oxygen interstitial in low-density a-InGaZnO4 with a density of 5.53 g cm⁻³, at a site where it rests at charge 0 as a peroxide ion, with O bonded to Zn at 1.89 Å, In at 2.10 Å, and O bonded to Ga at 1.88 Å, Zn at 2.13 Å / HISS (remark: a learned potential made the glass; not checked against measurements, and a related check on crystals missed; one site in one model) / (2-/0) thermodynamic transition level below the conduction band edge 1.43 eV
tetragonal barium titanate in P4mm, #99, substitutional W on the Ti site (W_Ti) / DD-RSH-CAM (remark: the perfect host is probably unstable at 0 K; spin-orbit coupling matters here, and is left out; less sure for a partly filled d or f shell) / (0/1+) thermodynamic transition level below the conduction band edge 0.41 eV
interstitial O in amorphous In-Zn-O with an In/Zn atomic ratio of 5/1, site hosting a peroxide anion at net defect charge 0, cation–O distances 1.95 Å (Zn) and 2.36 Å (In) for one atom, 2.12 Å (Zn) and 2.15 Å (In) for the other / DD-PBE0 (remark: a learned potential made the glass; not checked against measurements, and a related check on crystals missed; one site in one model; includes a lasting rearrangement of the glass) / (2-/0) thermodynamic transition level below the conduction band edge 0.72 eV
an interstitial O2 molecule in amorphous Ga-Zn oxide (Ga:Zn = 2:1), at a site beside a void where it rests at charge 0 as a triplet O2 molecule, with O bonded to no metal, and O bonded to no metal / HSE06 (relaxed in HSE06) (remark: a learned potential made the glass; not checked against measurements, and a related check on crystals missed; one site in one model) / (2-/0) thermodynamic transition level below the conduction band edge 1.08 eV / (1-/0) thermodynamic transition level below the conduction band edge 0.90 eV / (2-/1-) thermodynamic transition level below the conduction band edge 1.26 eV
interstitial H in amorphous In-Si oxide (In:Si = 14:1), mean over samples / HSE06 (remark: a learned potential made the glass; not checked against measurements; the RPA puts such levels lower in energy; some of its traps are shallow in r2SCAN, and may ionise in a larger cell) / energy of the conduction band minimum relative to the (+1/-1) transition level, between each charge state's most favourable site -1.00 eV
single F-for-O substitution in an amorphous oxide with cation composition In:Ga:Zn = 1:3:2, averaged over sites / HSE06 (remark: a learned potential made the glass; not checked against measurements; some of its traps are shallow in r2SCAN, and may ionise in a larger cell) / (1-/1+) thermodynamic transition level below the conduction band edge -0.36 eV
O vacancy in amorphous Ga–Zn–O with a cation ratio Ga:Zn of 1:5, S6 (150-atom structural model) / DD-PBE0 (remark: a learned potential made the glass; not checked against measurements) / energy of the conduction band minimum relative to the (+2/0) transition level, between each charge state's most favourable site 0.20 eV
rhombohedral molybdenum disulfide, substitutional Cu on the Mo site (Cu_Mo) / DD-RSH-CAM (remark: less sure for a partly filled d or f shell; this method missed its lab check) / (2-/1-) thermodynamic transition level below the conduction band edge 0.49 eV
ferroelectric lithium niobate in R3c, #161, substitutional Cl on the O site (Cl_O) / HSE06 (remark: the host's gap is unsure; this method missed its lab check) / (0/1+) thermodynamic transition level below the conduction band edge 0.59 eV
N on O's site in amorphous Ga-Zn oxide (Ga:Zn = 1:2), at an O site originally bonded to Ga at 1.89 Å, Ga at 1.95 Å, Zn at 2.09 Å, Zn at 2.15 Å / r2SCAN (remark: a learned potential made the glass; not checked against measurements, and a related check on crystals missed; a single hole may be bound too weakly; one site in one model; may include the glass's own relaxation) / (0/1+) thermodynamic transition level below the conduction band edge 0.50 eV / (1-/0) thermodynamic transition level below the conduction band edge 0.76 eV / (0/1+) thermodynamic transition level above the valence band edge 1.08 eV / (1-/0) thermodynamic transition level above the valence band edge 0.82 eV
an interstitial O2 molecule in amorphous In-Ga-Zn oxide (In:Ga:Zn = 2:1:1), at a site beside a void where it rests at charge 0 as a triplet O2 molecule, with O bonded to In at 2.56 Å, and O bonded to no metal / HSE06 (relaxed in HSE06) (remark: a learned potential made the glass; not checked against measurements, and a related check on crystals missed; one site in one model) / (2-/0) thermodynamic transition level below the conduction band edge 0.67 eV / (1-/0) thermodynamic transition level below the conduction band edge 0.79 eV / (2-/1-) thermodynamic transition level below the conduction band edge 0.56 eV
oxygen interstitial (O_i) in a-In-Ga-Zn-O with In:Ga:Zn = 4:1:1, at a site where it rests at charge 0 as a peroxide ion, with O bonded to In at 2.32 Å, In at 2.35 Å, Zn at 2.49 Å, and O bonded to In at 2.24 Å, In at 2.27 Å, In at 2.62 Å / HSE06 (remark: a learned potential made the glass; not checked against measurements, and a related check on crystals missed; the RPA puts such levels lower in energy; one site in one model; includes a lasting rearrangement of the glass) / (2-/0) thermodynamic transition level below the conduction band edge 0.64 eV
oxygen vacancy in 3:2:1 amorphous In-Ga-Zn oxide (In:Ga:Zn cation ratio), averaged over sites / DD-PBE0 (remark: a learned potential made the glass; not checked against measurements; some of its traps are shallow in r2SCAN, and may ionise in a larger cell; at some sites another trap is over 1 eV lower) / (+2/0) charge transition level below the conduction band minimum, after any downhill hop in each charge state -0.13 eV
oxygen interstitial (O_i) in a-In-Ga-Zn-O with In:Ga:Zn = 2:1:2, where the defect of charge 0 is a peroxide species, first O coordinated to Zn at 1.95 Å and In at 2.14 Å, second to In at 2.17 and 2.34 Å / HSE06 (relaxed in HSE06) (remark: a learned potential made the glass; not checked against measurements, and a related check on crystals missed; the RPA puts such levels lower in energy; one site in one model) / (2-/0) thermodynamic transition level below the conduction band edge 0.65 eV
Cl dopant at the O site of amorphous Ga-Zn-O with cation ratio Ga:Zn = 1:1, averaged over sites / HISS (remark: a learned potential made the glass; not checked against measurements; some of its traps are shallow in r2SCAN, and may ionise in a larger cell) / (1-/1+) thermodynamic transition level below the conduction band edge 0.23 eV
interstitial H in amorphous In-Si-O with an In/Si atomic ratio of 5/1, S5 (155-atom structural model) / DD-PBE0 (remark: a learned potential made the glass; not checked against measurements) / depth of the (+1/-1) level below the conduction band edge with each charge state at its most stable site and only the hydride counted at -1 -0.81 eV / energy of the conduction band minimum relative to the (+1/-1) transition level, between each charge state's most favourable site -0.18 eV
hydrogen interstitial (H_i) in a-In-Ga-Mg-O with In:Ga:Mg = 1:1:1, sample mean / HSE06 (relaxed in HSE06) (remark: a learned potential made the glass; not checked against measurements; the RPA puts such levels lower in energy) / depth of the (+1/-1) level below the conduction band edge with each charge state at its most stable site and only the hydride counted at -1 -0.56 eV / energy of the conduction band minimum relative to the (+1/-1) transition level, between each charge state's most favourable site -0.14 eV
interstitial H in amorphous In-Ti-O with an In/Ti atomic ratio of 5/1, S4 (155-atom structural model) / HSE06 (relaxed in HSE06) (remark: a learned potential made the glass; not checked against measurements; the RPA puts such levels lower in energy) / depth of the (+1/-1) level below the conduction band edge with each charge state at its most stable site and only the hydride counted at -1 -0.62 eV / energy of the conduction band minimum relative to the (+1/-1) transition level, between each charge state's most favourable site -0.46 eV
hydrogen interstitial (H_i) in a-In-Sn-Zn-O with In:Sn:Zn = 4:1:1, S6 (150-atom structural model) / DD-PBE0 (remark: a learned potential made the glass; not checked against measurements) / depth of the (+1/-1) level below the conduction band edge with each charge state at its most stable site and only the hydride counted at -1 -1.22 eV / energy of the conduction band minimum relative to the (+1/-1) transition level, between each charge state's most favourable site -0.71 eV
interstitial molecular O2 in amorphous gallium zinc oxide (Ga:Zn = 5:1), void-adjacent site where it sits as triplet O2 in charge state 0, neither O bonded to a metal / r2SCAN (remark: a learned potential made the glass; not checked against measurements, and a related check on crystals missed; one site in one model) / (2-/0) thermodynamic transition level below the conduction band edge 0.76 eV / (1-/0) thermodynamic transition level below the conduction band edge 0.90 eV / (2-/1-) thermodynamic transition level below the conduction band edge 0.61 eV
single Cl-for-O substitution in an amorphous oxide with cation composition In:Ga:Zn = 2:2:1, fourfold O site in the pristine host, with Ga at 1.93 Å, In at 2.09 and 2.15 Å, and Zn at 2.15 Å / HSE06 (remark: a learned potential made the glass; not checked against measurements; one site in one model; one of its charges may have a lower form; includes a lasting rearrangement of the glass) / (1-/1+) thermodynamic transition level below the conduction band edge -0.50 eV
oxygen vacancy in 1:2:1 amorphous In-Ga-Zn oxide (In:Ga:Zn cation ratio), O site with 2 Ga + 1 Zn neighbours, averaged over 4 sites / HSE06 (remark: a learned potential made the glass; not checked against measurements; the RPA puts such levels lower in energy) / (0/2+) thermodynamic transition level below the conduction band edge 0.20 eV / (+2/0) charge transition level below the conduction band minimum, after any downhill hop in each charge state -0.19 eV
interstitial O in amorphous In-Ga oxide (In:Ga = 3:1), at a site where it rests at charge 0 as a peroxide ion, with O bonded to Ga at 2.07 Å, In at 2.25 Å, In at 2.61 Å, and O bonded to In at 2.05 Å, In at 2.19 Å / HSE06 (relaxed in HSE06) (remark: a learned potential made the glass; not checked against measurements, and a related check on crystals missed; one site in one model; includes a lasting rearrangement of the glass; a lower form of another sort isn't counted) / (2-/1-) thermodynamic transition level below the conduction band edge 0.83 eV / (2-/1-) thermodynamic transition level above the valence band edge 1.50 eV
interstitial H in amorphous In-Sb-O with an In/Sb atomic ratio of 5/1, averaged over sites / HISS (remark: a learned potential made the glass; not checked against measurements; some of its traps are shallow in r2SCAN, and may ionise in a larger cell) / (1-/1+) thermodynamic transition level below the conduction band edge -0.60 eV / (+1/-1) charge transition level below the conduction band minimum, after any downhill hop in each charge state -0.66 eV
hydrogen interstitial (H_i) in a-In-Si-Zn-O with In:Si:Zn = 3:1:2, S1 (145-atom structural model) / r2SCAN (remark: a learned potential made the glass; not checked against measurements; the RPA puts such levels lower in energy) / depth of the (+1/-1) level below the conduction band edge with each charge state at its most stable site and only the hydride counted at -1 -1.15 eV / energy of the conduction band minimum relative to the (+1/-1) transition level, between each charge state's most favourable site -0.97 eV
H_i in a-SnO2, S6 (156-atom structural model) / DD-PBE0 (remark: a learned potential made the glass; not checked against measurements) / depth of the (+1/-1) level below the conduction band edge with each charge state at its most stable site and only the hydride counted at -1 -0.87 eV / energy of the conduction band minimum relative to the (+1/-1) transition level, between each charge state's most favourable site -0.22 eV
oxygen vacancy in 5:1:3 amorphous In-Ga-Zn oxide (In:Ga:Zn cation ratio), O site with 3 In + 1 Zn neighbours, averaged over 4 sites / HSE06 (remark: a learned potential made the glass; not checked against measurements; the RPA puts such levels lower in energy; leaves out sites that trap nothing; some of its traps are shallow in r2SCAN, and may ionise in a larger cell) / (0/2+) thermodynamic transition level below the conduction band edge -0.44 eV / (+2/0) charge transition level below the conduction band minimum, after any downhill hop in each charge state -0.65 eV
interstitial O in amorphous In-Ga-Zn oxide (In:Ga:Zn = 10:1:1), at a site where it rests at charge 0 as a peroxide ion, with O bonded to In at 2.17 Å, In at 2.21 Å, and O bonded to In at 2.16 Å, In at 2.24 Å / HSE06 (remark: a learned potential made the glass; not checked against measurements, and a related check on crystals missed; a single hole may be bound too weakly; one site in one model; includes a lasting rearrangement of the glass) / (1-/0) thermodynamic transition level below the conduction band edge -0.34 eV / (1-/0) thermodynamic transition level above the valence band edge 2.37 eV
GeSi3 in P-4m2, #115, Ag interstitial (Ag_i), alloy with an ordered atomic arrangement / DD-RSH-CAM (remark: a lower state may be missing; a less sure level; may be too deep; less sure for a partly filled d or f shell; this method missed its lab check) / (0/1+) thermodynamic transition level below the conduction band edge 0.03 eV
interstitial H in amorphous In-W-O with an In/W atomic ratio of 5/1, S2 (165-atom structural model) / HSE06 (relaxed in HSE06) (remark: a learned potential made the glass; not checked against measurements; the RPA puts such levels lower in energy) / depth of the (+1/-1) level below the conduction band edge with each charge state at its most stable site and only the hydride counted at -1 -0.69 eV / energy of the conduction band minimum relative to the (+1/-1) transition level, between each charge state's most favourable site -0.31 eV
interstitial O in amorphous In-Zn-O with an In/Zn atomic ratio of 1/1, site hosting a peroxo group at defect charge 0, one O having Zn neighbors at 1.96 and 2.09 Å, its partner Zn at 2.06 Å and In at 2.13 Å / HSE06 (relaxed in HSE06) (remark: a learned potential made the glass; not checked against measurements, and a related check on crystals missed; one site in one model) / (1-/0) thermodynamic transition level below the conduction band edge 0.12 eV / (2-/1-) thermodynamic transition level below the conduction band edge 0.90 eV / (2-/0) thermodynamic transition level above the valence band edge 1.43 eV / (1-/0) thermodynamic transition level above the valence band edge 1.83 eV / (2-/1-) thermodynamic transition level above the valence band edge 1.04 eV
self-trapped holes (a peroxide at charge +2) in amorphous In-Ga-Zn oxide (In:Ga:Zn = 2:3:1), on atoms at most a few Å from an O site at the VB maximum, starting bond distances to Ga/Zn/In = 1.90/1.96/2.09 Å / HISS (remark: a learned potential made the glass; not checked against measurements, and a related check on crystals missed; one site in one model) / (0/2+) thermodynamic transition level below the conduction band edge 2.07 eV / (0/2+) thermodynamic transition level above the valence band edge 1.68 eV